crystal & space group & method & volume of the MLFF-optimized structure without DFT optimization [A^3/atom] & MLIP formation energy (MLIP-relaxed structure, no DFT relaxation) [eV/atom] & machine-learned force field energy above the hull of competing phases (MLFF-optimised geometry, not optimised by DFT) [meV per atom] \\
\hline
GeB2O4 & Cm & a learned potential, on a structure that the potential relaxed and DFT didn't & 9.16 & -2.175 & 174 \\
K$_2$Pt$_3$P$_3$ & P6$_3$/mcm, #193 & a learned potential, on a structure that the potential relaxed and DFT didn't & 24.65 & -0.437 & 148 \\
Sc$_2$IrTe$_6$ & P-3m1, #164 & a learned potential, on a structure that the potential relaxed and DFT didn't & 27.18 & -0.791 & 121 \\
CsHf$_9$N$_{12}$ & P31m, #157 & a learned potential, on a structure that the potential relaxed and DFT didn't & 15.82 & -1.637 & 70 \\
Si$_2$H$_2$S$_3$ & Cmcm, #63 & a learned potential, on a structure that the potential relaxed and DFT didn't & 19.55 & -0.497 & 31 \\
scandium oxyiodide (ScOI) & P4/nmm, #129 & a learned potential, on a structure that the potential relaxed and DFT didn't & 20.55 & -2.820 & 44 \\
BaLaSc$_4$Au$_6$Ge$_6$ & P3, #143 & a learned potential, on a structure that the potential relaxed and DFT didn't & 20.33 & -0.708 & 66 \\
Ga$_3$Hf$_2$Ti$_4$N$_4$ & P-6m2, #187 & a learned potential, on a structure that the potential relaxed and DFT didn't & 13.14 & -1.307 & 57 \\
NaMnAlO$_4$ & Pmmn, #59 & a learned potential, on a structure that the potential relaxed and DFT didn't & 10.94 & -2.511 & -3 \\
Al$_3$Ti$_6$N$_5$ & R-3m, #166 & a learned potential, on a structure that the potential relaxed and DFT didn't & 11.26 & -1.338 & 100 \\
Zr4C2ONH & R3m & a learned potential, on a structure that the potential relaxed and DFT didn't & 11.75 & -1.616 & 68 \\
Hf$_2$Ti$_2$Cu$_2$C$_3$ & P-3m1, #164 & a learned potential, on a structure that the potential relaxed and DFT didn't & 12.93 & -0.635 & 109 \\
yttrium tritelluride (YTe$_3$) & P-1, #2 & a learned potential, on a structure that the potential relaxed and DFT didn't & 33.38 & -0.936 & 156 \\
LaGe$_3$ & P6$_3$/mmc, #194 & a learned potential, on a structure that the potential relaxed and DFT didn't & 21.52 & -0.477 & 78 \\
Ba3PdAu2Al9 & P4/nmm & a learned potential, on a structure that the potential relaxed and DFT didn't & 22.29 & -0.491 & 23 \\
GeSb$_6$ & R-3m, #166 & a learned potential, on a structure that the potential relaxed and DFT didn't & 27.04 & 0.085 & 85 \\